Computed values

Calculations on MoO2Br2 on Mo(110) with rev-vdW-DF2 yield a nearest-neighbor distance from adsorbate Mo to surface Mo of 2.44 Å, a shortest Br-Mo distance (adsorbate Br, surface Mo) of 2.76 Å, a shortest O-Mo distance (adsorbate O, surface Mo) of 2.05 Å, a r_max(Mo–Br), adsorbate-internal bonds of 2.84 Å and a r_max(Mo–O), adsorbate-internal bonds of 2.15 Å.
Calculations on the aqueous cleavage of the Si-O bond of Si(OSi(OH)3)2F-OSi(OH)3 (a cluster model of SiO2) by water (3 additional explicit water molecules, pure water, associative pathway, not the lowest one found) with PBE0-D3(BJ)/SMD//B3LYP-D4 (remark: this method missed its lab check) yield a maximum Gibbs energy rise from the reactants or any minimum to a later transition state at 25 °C of 77.8 kJ mol⁻¹.